r²SCAN ΔSCF predicts that Si on Al's site next to Si on Al's site in wurtzite AlN [P63mc] (charge 0, atom: N with 1 Si at 1.71 Å and 2 Al at 1.86 Å, 1.7 Å from the defect) (remark: such values missed their lab check) has a core-level N 1s binding-energy shift (relative to the perfect crystal) of -0.48 eV, an initial-state part of the N 1s shift (relative to the perfect crystal) of -0.40 eV and a final-state (screening) part of the N 1s shift (relative to the perfect crystal) of -0.08 eV.
PBEsol ΔSCF on r²SCAN+rVV10 geometries predicts that an N atom (bonded to 2 C and Zr; one of 2 alike) of intact adsorbed ZrCp(NMe2)3 on clean (110) surface of GaAs (coverage 0.74 per nm²) (remark: not checked against measurements) has a core-level N 1s binding-energy shift (relative to N bonded to 2 C and Zr in gaseous ZrCp(NMe2)3, a mean over 3 such atoms) of 0.04 eV.
PBEsol ΔSCF on HSE06 geometries gives an N atom (bonded to 2 Si at 1.63 to 1.65 Å with an angle of 118°; 2.8 Å from the defect's centre; 3.5 Å into the amorphous Si3N4 from the interface at the Ga face (0001) of GaN) at an N vacancy (charge 0; spin moment 1 μB; 5.1 Å into the amorphous Si3N4 from the interface at the Ga face (0001) of GaN) in a stack of Si3N4 on polar GaN surfaces (remark: atoms' shifts narrowly missed their lab check; one small model of the interface; the mean of any spin-split line; includes a wider rearrangement of the stack; atoms move off their sites; a lower structure may be missing) a core-level N 1s binding-energy shift (relative to the same atom without the defect) of -1.92 eV.
r²SCAN ΔSCF on r²SCAN+rVV10 geometries gives an N atom (bonded to 2 C and Zr; one of 2 alike) of intact adsorbed ZrCp(NMe2)3 on a-Si3N4 with 4.3 NH2/nm² and 4.3 NH/nm² (coverage 0.86 per nm²) (remark: not checked against measurements; one small patch, and a learned potential made the glass; the surface is metastable, as it has a lower form; partly dissociated, with a bond stretched by over 18%; a bond of the surface opens) a core-level N 1s binding-energy shift (relative to N bonded to 2 C and Zr in gaseous ZrCp(NMe2)3, a mean over 3 such atoms) of -0.46 eV, an initial-state part of the N 1s shift (relative to N bonded to 2 C and Zr in gaseous ZrCp(NMe2)3, a mean over 3 such atoms) of 0.47 eV and a final-state (screening) part of the N 1s shift (relative to N bonded to 2 C and Zr in gaseous ZrCp(NMe2)3, a mean over 3 such atoms) of -0.93 eV.